Calculated properties

* thermal ALD of RhAl on Al/Rh-terminated RhAl(110) from RhCp(CO)2, then AlH3(N(CH3)3), doses: 10 Pa for 2 s then 100 Pa for 10 s, with 5 s purges: a mean-field microkinetic model on RPBE//rev-vdW-DF2 (worse than guessing on published processes) (remark: this model missed its lab check; the model has no sink for the precursor's carbon, so any that stays limits growth; the cycles deposit an excess of the co-reactant's metal; the co-reactant alone keeps depositing its own metal) net areal density of Al atoms added per cycle at 100 °C 25 atoms/nm², net areal density of Rh atoms added per cycle at 100 °C 0.00 atoms/nm²
* thermal ALD of Ni2Al3 on Al-terminated Ni2Al3(10-11) from Ni(dmap)2, then AlI3, then H2, doses: 10 Pa for 2 s then 100 Pa for 10 s then 100 Pa for 10 s, with 5 s purges, dmap: 1-dimethylamino-2-propoxide: a mean-field microkinetic model on optB88-vdW//rev-vdW-DF2 (worse than guessing on published processes) (remark: this model missed its lab check; growth from the precursor alone may be false; the precursor already loosens a ligand as it lands; the model has no sink for the precursor's carbon, so any that stays limits growth; saturation is unsure, as dense layers rebuild the surface; no growth of Ni2Al3, with solid Al2O3 favoured; that may be false, as this functional puts deposition too far uphill) net areal density of Al atoms added per cycle at 100 °C 0.00 atoms/nm², net areal density of Ni atoms added per cycle at 100 °C 0.00 atoms/nm²
* NiAl-on-NiAl(100) thermal ALD (Al-terminated starting surface, NiCl2 pulse, then Al(CH3)2Cl pulse, then H2 pulse), doses: 10 Pa for 2 s then 100 Pa for 10 s then 100 Pa for 10 s, with 5 s purges: a mean-field microkinetic model on rev-vdW-DF2 (worse than guessing on published processes) (remark: this model missed its lab check; growth may be false or begin too cold, as the functionals may put it too far downhill; growth from the precursor alone may be false; saturation is unsure, as dense layers rebuild the surface; self-limited growth, with solid C favoured; the amount may depend on the film's assumed reach; growth that counts as self-limited may still rise with the dose) net areal density of Al atoms added per cycle at 300 °C 7.5 atoms/nm², net areal density of Ni atoms added per cycle at 300 °C 7.5 atoms/nm²
* thermal ZrI4/Al(CH3)2Cl/H2 ALD process for ZrAl3 on the Al-terminated (110) face of D0₂₃-type ZrAl3, doses: 10 Pa for 2 s then 100 Pa for 10 s then 100 Pa for 10 s, with 5 s purges: a mean-field microkinetic model on rev-vdW-DF2 (worse than guessing on published processes) (remark: this model missed its lab check; saturation is unsure, as dense layers rebuild the surface; etching, with solid ZrC favoured; that may be false, as this functional puts deposition too far uphill; etching may be this functional's error) net areal density of Al atoms added per cycle at 300 °C -0.50 atoms/nm², net areal density of Zr atoms added per cycle at 300 °C -0.17 atoms/nm²
* thermal ALD of RuAl on Al/Ru-terminated RuAl(110) from Ru(dmbd)(CO)3, then Al(C2H5)3, doses: 10 Pa for 2 s then 100 Pa for 10 s, with 5 s purges, dmbd: 2,3-dimethylbutadiene: a mean-field microkinetic model on optB88-vdW//rev-vdW-DF2 (worse than guessing on published processes) (remark: this model missed its lab check; the model has no sink for the precursor's carbon, so any that stays limits growth; no growth of RuAl, with solid C favoured; that may be false, as this functional puts deposition too far uphill; the co-reactant alone keeps depositing its own metal; not yet steady) net areal density of Al atoms added per cycle at 300 °C 0.016 atoms/nm², net areal density of Ru atoms added per cycle at 300 °C 0.00 atoms/nm²
* thermal ALD of CuAl on Al/Cu-terminated η2-CuAl(001) (axes b < c < a) from [CuI]3, then Al(N(CH3)2)3, then H2, doses: 10 Pa for 2 s then 100 Pa for 10 s then 100 Pa for 10 s, with 5 s purges: a mean-field microkinetic model on r2SCAN+rVV10//rev-vdW-DF2 (worse than guessing on published processes) (remark: this model missed its lab check; growth may be false or begin too cold, as the functionals may put it too far downhill; growth from the precursor alone may be false; self-limited growth, off the film's composition) net areal density of Al atoms added per cycle at 100 °C 0.00 atoms/nm², net areal density of Cu atoms added per cycle at 100 °C 2.9 atoms/nm²
* thermal ALD of TiAl on Al-terminated γ-TiAl(110) from Ti(N(CH3)2)2Cl2, then Al(CH3)3, doses: 10 Pa for 2 s then 100 Pa for 10 s, with 5 s purges: a mean-field microkinetic model on rev-vdW-DF2 (worse than guessing on published processes) (remark: this model missed its lab check; growth from the precursor alone may be false; the model has no sink for the precursor's carbon, so any that stays limits growth; saturation is unsure, as dense layers rebuild the surface; no growth of TiAl, with solid C favoured; that may be false, as this functional puts deposition too far uphill; not yet steady) net areal density of Al atoms added per cycle at 400 °C 0.096 atoms/nm²
* thermal Al3Sc ALD on Al3Sc(111) with mixed Al/Sc termination (first precursor Sc(Me-amd)3, second precursor Al(CH3)3), doses: 10 Pa for 2 s then 100 Pa for 10 s, with 5 s purges, Me-amd: N,N'-dimethylacetamidinate: a mean-field microkinetic model on r2SCAN+rVV10//rev-vdW-DF2 (worse than guessing on published processes) (remark: this model missed its lab check; the precursor already loosens a ligand as it lands; the model has no sink for the precursor's carbon, so any that stays limits growth; the cycles deposit an excess of the co-reactant's metal, with solid C favoured; the co-reactant alone keeps depositing its own metal; not yet steady) net areal density of Al atoms added per cycle at 400 °C 26 atoms/nm²
* thermal ALD of CuAl2 on Al/Cu-terminated θ-CuAl2(101) from Cu(hfac)(vtms), then Al(N(CH3)2)3, then H2, doses: 10 Pa for 2 s then 100 Pa for 10 s then 100 Pa for 10 s, with 5 s purges, hfac: hexafluoroacetylacetonate, vtms: vinyltrimethylsilane, SiC5H12: a mean-field microkinetic model on rev-vdW-DF2 (worse than guessing on published processes) (remark: this model missed its lab check; the precursor already loosens a ligand as it lands; the model has no sink for the precursor's carbon, so any that stays limits growth; saturation is unsure, as dense layers rebuild the surface; no growth of CuAl2, with solid Al2O3 favoured; that may be false, as this functional puts deposition too far uphill; the co-reactant alone keeps depositing its own metal; not yet steady) net areal density of Al atoms added per cycle at 400 °C 0.0070 atoms/nm², net areal density of Cu atoms added per cycle at 400 °C 0.00 atoms/nm²
* thermally driven ALD of Al3Ta on (110)-oriented, Al-terminated Al3Ta with Ta(CH3O)5 pulsed first, Al(N(CH3)2)3 second and H2 third, doses: 10 Pa for 2 s then 100 Pa for 10 s then 100 Pa for 10 s, with 5 s purges: a mean-field microkinetic model on optB88-vdW//rev-vdW-DF2 (worse than guessing on published processes) (remark: this model missed its lab check; the model has no sink for the precursor's carbon, so any that stays limits growth; saturation is unsure, as dense layers rebuild the surface; no growth of Al3Ta, with solid TaC favoured; that may be false, as this functional puts deposition too far uphill; not yet steady) net areal density of Al atoms added per cycle at 400 °C -0.060 atoms/nm², net areal density of Ta atoms added per cycle at 400 °C 0.045 atoms/nm²
* thermal ALD of CoAl on Al/Co-terminated CoAl(110) from CoCp(CO)2, then Al(CH3)3, then H2, doses: 10 Pa for 2 s then 100 Pa for 10 s then 100 Pa for 10 s, with 5 s purges: a mean-field microkinetic model on r2SCAN+rVV10//rev-vdW-DF2 (worse than guessing on published processes) (remark: this model missed its lab check; the model has no sink for the precursor's carbon, so any that stays limits growth; the slab's lower magnetic state isn't used; no growth of CoAl, with solid Al4C3 favoured; that may be false, as this functional puts deposition too far uphill; not yet steady) net areal density of Al atoms added per cycle at 200 °C 0.019 atoms/nm², net areal density of Co atoms added per cycle at 200 °C 0.0080 atoms/nm²